First-principles data

Pd6Ba2GeAs (space group R-3m), neutral B interstitial defect (B_{i}), 30-atom cell
functional: DFT-PBEsol
largest host-atom relaxation distance: 0.586 angstrom

Si5C (space group P2/m), neutral He interstitial, 24-atom cell
functional: DFT-r2SCAN
largest host-atom relaxation distance: 0.086 angstrom

MoWZrN2 (space group Cc), neutral B interstitial defect (B_{i}), 30-atom cell
functional: DFT-r2SCAN
largest host-atom relaxation distance: 0.120 angstrom

Y4GeBiSe2 (space group P2/m), neutral interstitial Se (Se_{i}), 32-atom cell
functional: DFT-r2SCAN
largest host-atom relaxation distance: 2.059 angstrom

MgC5P2H16O9Cl2 (space group P-1), neutral C vacancy (V_{C}) (site 4 of 5), 70-atom cell
functional: r2SCAN+D3(BJ)
largest host-atom relaxation distance: 1.442 angstrom

tellurium tetrabromide (TeBr4) (space group C2/c), neutral He interstitial defect (He_{i}), 30-atom cell
functional: r2SCAN+D3(BJ)
largest host-atom relaxation distance: 0.159 angstrom

AlGa2Co3 (space group P4/mmm), neutral O interstitial defect (O_{i}), 24-atom cell
functional: DFT-PBEsol
largest host-atom relaxation distance: 0.247 angstrom

BiLa2SbTe2 (space group P-4m2), neutral interstitial Te (Te_{i}), 24-atom cell
functional: DFT-r2SCAN
largest host-atom relaxation distance: 1.012 angstrom

CuAg2Mg (space group I-4m2), neutral H interstitial defect (H_{i}), 36-atom cell
functional: DFT-r2SCAN
largest host-atom relaxation distance: 0.105 angstrom

cadmium hexafluorozirconate (CdZrF6) (space group Fm-3m), neutral interstitial F (F_{i}), 32-atom cell
functional: DFT-r2SCAN
largest host-atom relaxation distance: 0.020 angstrom

LiCa2TcH6 (space group Fm-3m), neutral O interstitial, 40-atom cell
functional: DFT-HSE06
largest host-atom relaxation distance: 2.410 angstrom

Mg2CdZnSe4 (space group Cm), neutral Cd interstitial, 32-atom cell
functional: DFT-HSE06
largest host-atom relaxation distance: 0.282 angstrom

TiTaCu (space group P4/nmm), neutral C interstitial, 24-atom cell
functional: DFT-r2SCAN
largest host-atom relaxation distance: 0.344 angstrom

AlGa3Ni3Pd (space group R3), neutral C interstitial defect (C_{i}), 32-atom cell
functional: DFT-r2SCAN
largest host-atom relaxation distance: 0.336 angstrom

AgAuMg2 (space group P4/mmm), neutral N interstitial defect (N_{i}), 32-atom cell
functional: DFT-r2SCAN
largest host-atom relaxation distance: 0.513 angstrom

InHg2CsTe4 (space group I222), neutral interstitial Hg (Hg_{i}), 32-atom cell
functional: DFT-r2SCAN
largest host-atom relaxation distance: 0.119 angstrom

Ir4Y2GeSi3 (space group P-4m2), neutral interstitial Si (Si_{i}), 30-atom cell
functional: DFT-r2SCAN
largest host-atom relaxation distance: 0.496 angstrom

AlGaIn2P4 (space group Pm), neutral interstitial P (P_{i}), 32-atom cell
functional: DFT-r2SCAN
largest host-atom relaxation distance: 1.328 angstrom

AlSc5N6 (space group Pmmm), neutral O interstitial defect (O_{i}), 48-atom cell
functional: DFT-r2SCAN
largest host-atom relaxation distance: 0.611 angstrom

TaFePt14 (space group P4/mmm), neutral O interstitial, 32-atom cell
functional: DFT-PBEsol
largest host-atom relaxation distance: 0.348 angstrom

Cd3MgSeTe3 (space group P3m1), neutral F interstitial defect (F_{i}), 32-atom cell
functional: DFT-r2SCAN
largest host-atom relaxation distance: 0.684 angstrom

CrSb3S8 (space group R-3m), neutral F interstitial defect (F_{i}), 24-atom cell
functional: rVV10
largest host-atom relaxation distance: 0.984 angstrom

CuWTi2 (space group P4/mmm), neutral Ti vacancy (V_{Ti}), 32-atom cell
functional: DFT-r2SCAN
largest host-atom relaxation distance: 0.071 angstrom

Al3AsSb2 (space group P63mc), neutral interstitial Sb (Sb_{i}), 48-atom cell
functional: DFT-r2SCAN
largest host-atom relaxation distance: 1.662 angstrom

Zr7C2N5 (space group C2/m), neutral H interstitial defect (H_{i}), 42-atom cell
functional: DFT-r2SCAN
largest host-atom relaxation distance: 0.122 angstrom

Sn2InMg9 (space group P4/mmm), neutral interstitial Sn (Sn_{i}), 24-atom cell
functional: DFT-r2SCAN
largest host-atom relaxation distance: 0.817 angstrom

AgS2 (space group Cc), neutral antisite Ag on the S sublattice (Ag_{S}) (site 4 of 4), 36-atom cell
functional: DFT-r2SCAN
largest host-atom relaxation distance: 0.455 angstrom

CoCr8 (space group I4/mmm), neutral C interstitial defect (C_{i}), 27-atom cell
functional: DFT-PBEsol
largest host-atom relaxation distance: 0.380 angstrom

MoWTi2S8 (space group Imm2), neutral H interstitial defect (H_{i}), 24-atom cell
functional: r2SCAN+D3(BJ)
largest host-atom relaxation distance: 0.129 angstrom

MnAc2O2Se2 (space group P-1), neutral interstitial O (O_{i}), 28-atom cell
functional: DFT-HSE06
largest host-atom relaxation distance: 0.381 angstrom

SnHfSi2O8 (space group Cmmm), neutral O vacancy (V_{O}) (next to 2 Si), 24-atom cell
functional: DFT-HSE06
largest host-atom relaxation distance: 0.102 angstrom

Zr3Hf (space group Pmm2), neutral interstitial Zr (Zr_{i}), 32-atom cell
functional: DFT-r2SCAN
remark: doubtful: the result may have an error that comes from the set-up or the analysis
largest host-atom relaxation distance: 1.811 angstrom